DFT results

1. monoclinic WO$_{2}$: PBE+U spin moment of W 1.04 μB
2. γ-tungsten oxide (W$_{18}$O$_{49}$): HSE06+D3 spin moment of W 0.08 μB
3. WCl$_{4}$ (space group C2/m): rVV10 spin moment of W 0.00 μB
4. Magnéli phase W$_{10}$O$_{29}$: optB88-vdW spin moment of W 0.00 μB